formula & space group & system & functional & remark & result \\
\hline
triclinic Si₇CGe₆ & P1 & - & DFT (LDA) & - & lattice parameter along the a axis 3.775 Å; unit-cell parameter b 6.513 Å; unit cell dimension c 11.31 Å \\
trigonal SnGeSe₄ & P-3m1 & neutral selenium vacancy (V_Se) (next to 3 Ge), 24-atom simulation cell & PBE+D3(BJ) & - & density of states within about 0.4 eV of the Fermi energy 0.289 states/eV per atom \\
gamma-InSe & R3m & isolated sheet, 3 layers thick & PBE0@PBE & - & ionization potential (IP) 6.1 eV \\
hexagonal WO₃ & P6/mmm & neutral tungsten vacancy (V_W), 24-atom simulation cell & DFT (PBE) & doubtful: the moment doesn't fit the electron count, so bands are partly filled on this k-mesh & total spin moment m_s of the cell 2.5 μB; largest on-site spin moment 0.353 μB \\
Chevrel-phase LaMo₆S₈ & - & selenium on the sulfur site (Se_S) (4-fold site), 1 out of 16 & DFT (r2SCAN) & doubtful & density of states within about 0.4 eV of the Fermi energy 0.288 states/eV per atom \\
tetragonal Cd₂SeS & P-4m2 & - & DFT (PBE) & - & reciprocal of the direction-averaged inverse hole effective mass 0.221 m₀; modulus of rigidity (Hill average) 16.36 GPa; Young's modulus (Voigt–Reuss–Hill average) 44.23 GPa; Voigt-Reuss-Hill Poisson ratio ν_VRH 0.352; longitudinal wave speed c_L in a polycrystal 3.767 km/s; aggregate shear-wave velocity V_S 1.802 km/s \\
(110)-oriented Heusler LiAg₂Sn surface & - & 4.6 Å thick film & PBE+D2 & doubtful: it includes the strain energy of another functional's geometry & surface energy per unit area 1.2 J/m2 \\
CuAu-type InGaP₂ & - & neutral indium vacancy (V_In), 32-atom simulation cell & PBE+D3 & doubtful: the moment doesn't fit the electron count, so bands are partly filled on this k-mesh & total spin moment m_s of the cell 0.804 μB; largest on-site spin moment 0.061 μB \\
LaCI & - & neutral I vacancy in a sheet, 24-atom cell & DFT (PBEsol) & doubtful & electron work function 4.1 eV \\
(110)-oriented tetragonal RhPt surface & P4/mmm & 9.6 Å thick film & DFT (PBE) & doubtful: it includes the strain energy of another functional's geometry & surface energy per unit area 2.1 J/m2 \\
triclinic InGaSb₂ & P1 & neutral antimony vacancy (V_Sb) (next to 2 Ga and 2 In), 36-atom simulation cell & DFT (PBEsol) & - & theoretical HOMO-LUMO energy gap ΔE_HL 0.000 eV \\
rhombohedral Ga₂Se₂Te & R-3m & isolated sheet, 2 layers thick & rev-vdW-DF2 & - & electron work function 5.5 eV \\
PbF2 & Fm-3m & (111) surface, 3.4 Å film & MACE-MPA-0 (machine-learned potential) & - & surface energy per unit area 0.3 J/m2 \\
AuIn & P4/mmm & (110) surface, 10.7 Å film & DFT (PBE) & - & electron work function 4.4 eV \\
tetragonal SnSi₁₁ & P-4m2 & neutral silicon vacancy (V_Si) (site 5 of 6), 24-atom simulation cell, Sn-rich chemical potentials & PW91 & doubtful: it includes the strain energy of another functional's geometry & E_f 2.9 eV \\
(100)-oriented orthorhombic TaNbAsP surface & Imm2 & 10.1 Å thick film & DFT (PBE) & - & density of states within about 0.2 eV of the Fermi energy 0.488 states/eV per atom \\